Calculated properties

Q: What does LAK on r²SCAN geometries give for an In atom (bonded to 5 O; 3.41 Å from the defect) at an O vacancy holding one H (charge +1; as H on metal; the missing O was bonded to 2 Ga and 1 Zn; nearest metals Zn at 2.0 Å, Ga at 2.5 Å, Ga at 3.3 Å, In at 3.6 Å and In at 3.7 Å) in amorphous InGaZnO4 of low density (4.75 g/cm³) (remark: such values missed their lab check, which had only other elements; a learned potential made the glass; includes a lasting rearrangement of the glass)?
A: The quadrupole coupling C_Q of ¹¹⁵In is 251 MHz.

Task: estimate the HSE06 on r²SCAN geometries result for an In atom (bonded to 6 O; 3.54 Å from the defect) at an O vacancy holding two H (charge 0; as two H on metals; the missing O was bonded to 4 In and 1 Zn; nearest metals Zn at 1.7 Å, In at 2.4 Å, In at 2.6 Å, In at 2.7 Å and In at 2.7 Å) in indium zinc oxide (amorphous, 5 In per 1 Zn) (remark: such values missed their lab check, which had only other elements; a learned potential made the glass).
Answer: quadrupole coupling C_Q of ¹¹⁵In -226 MHz

Q: What does LAK on r²SCAN geometries give for an In atom (bonded to 6 O; 3.35 Å from the defect) at interstitial H (charge -1; as H on metal; nearest metals In at 1.8 Å, In at 1.9 Å, Ga at 3.1 Å, Ga at 3.3 Å and In at 3.3 Å) in a-In–Ga–Zn–O with cation ratio In:Ga:Zn = 10:1:1 (remark: such values missed their lab check, which had only other elements; a learned potential made the glass; usually not the lowest form at this charge; includes a lasting rearrangement of the glass; the sign means little, as η is near 1)?
A: The quadrupole coupling C_Q of ¹¹⁵In is -140 MHz.

Q: What does r²SCAN with semicore states give for an In atom (bonded to 6 O at 2.09 to 2.28 Å) in amorphous In-Ga oxide (In:Ga = 3:1) (defect-free, quenched sample 1) (remark: such values missed their lab check, which had only other elements; a learned potential made the glass; the sign means little, as η is near 1)?
A: The quadrupole coupling C_Q of ¹¹⁵In is -149 MHz.

Task: estimate the HSE06 on r²SCAN geometries result for an In atom (neighbours O at 2.06, 2.16, 2.16, 2.18 and 2.28 Å; nearest metal Ga at 3.16 Å; 2.3 Å from the defect) at an O vacancy (charge +2; the missing O was bonded to 2 In, 1 Ga and 1 Zn; nearest metals In at 2.1 Å, In at 2.3 Å, Ga at 2.4 Å, Zn at 2.9 Å and Ga at 3.3 Å) in amorphous In-Ga-Zn oxide (In:Ga:Zn = 3:1:2) (remark: such values missed their lab check, which had only other elements; a learned potential made the glass; includes a lasting rearrangement of the glass).
Answer: quadrupole coupling C_Q of ¹¹⁵In 432 MHz and field-gradient asymmetry η 0.33

Task: estimate the LAK on r²SCAN geometries result for an In atom (neighbours O at 2.13, 2.24, 2.24, 2.24 and 2.36 Å; H at 1.78 Å; nearest metal In at 3.16 Å; 1.78 Å from the defect) at an O vacancy holding two H (charge 0; as two H on metals; the missing O was bonded to 4 In; nearest metals In at 1.8 Å, In at 2.4 Å, In at 2.5 Å, In at 3.1 Å and In at 3.7 Å) in a-In₂O₃ (remark: such values missed their lab check, which had only other elements; a learned potential made the glass).
Answer: quadrupole coupling C_Q of ¹¹⁵In -269 MHz and field-gradient asymmetry η 0.49

Q: What does r²SCAN with semicore states give for an In atom (bonded to 5 O at 2.08 to 2.16 Å) in a-In–Ga–Zn–O with cation ratio In:Ga:Zn = 2:1:3 (defect-free, quenched sample 2) (remark: such values missed their lab check, which had only other elements; a learned potential made the glass)?
A: The quadrupole coupling C_Q of ¹¹⁵In is 177 MHz.

Task: estimate the HSE06 on r²SCAN geometries result for an In atom (bonded to 6 O; 3.98 Å from the defect) at an O vacancy holding two H (charge 0; as two H on metals; the missing O was bonded to 2 In and 1 Ga; nearest metals Ga at 1.9 Å, In at 2.1 Å, In at 2.2 Å, Ga at 3.6 Å and In at 3.7 Å) in indium gallium oxide (amorphous, 1 In per 1 Ga) (remark: such values missed their lab check, which had only other elements; a learned potential made the glass).
Answer: quadrupole coupling C_Q of ¹¹⁵In 243 MHz